Simulation summary

crystal; space group; functional; remark; bulk modulus [GPa]
RbLi2BiCl6; R-3, no. 148; MACE-MPA-0 (machine-learned potential); -; 14
Ca2Zn4AlSn3; C222, no. 21; MACE-MPA-0 (machine-learned potential); -; 47
Hf2AgZn2; P4/mbm, no. 127; PBEsol; -; 128
Pt5NiCu6; Immm; EAM (force field); -; 181
K4AuCuAsP; Cm, no. 8; r2SCAN; -; 25
BiAsS3; Pnma; PBEsol; -; 33
BaCaY4O8; F-43m, no. 216; HSE06; -; 115
Ru6Pt; R-3m, no. 166; PET-OMAD-S (machine-learned potential); -; 315
FeGe3; P-1, no. 2; MACE-MPA-0 (machine-learned potential); -; 72
MgCdSSe; Cm; PBEsol; -; 54
Sc2Pd2Ge3; Cmcm; PBEsol; -; 124
ZrAuIn; P63mc; PET-OMAD-S (machine-learned potential); -; 102
Sc5RhGa4; P4/mmm, no. 123; PBEsol; -; 94
HgZnSe2; I-42d, no. 122; PBEsol; -; 58
Hf3TiMo4N4; I4mm; PBEsol; -; 270
Cs3TaO4; I-42m, no. 121; PBEsol; -; 29
MnIr3; P63/mmc; PBEsol; not the ground state; 318
CoPtSi; F-43m, no. 216; PBEsol; -; 222
Sr5PbTe6; P-31m, no. 162; PBEsol; -; 36
Cd3SSeTe; P63mc, no. 186; Stillinger-Weber (force field); -; 50
PdAuSn4; P4/mmm, no. 123; PET-OMAD-S (machine-learned potential); -; 77
ScGaAl2N4; Pm, no. 6; PBEsol; -; 179
CaMg2CdSe4; I4/mmm; PBEsol; -; 62
ZrTiSn; I4/mmm, no. 139; r2SCAN; doubtful; 112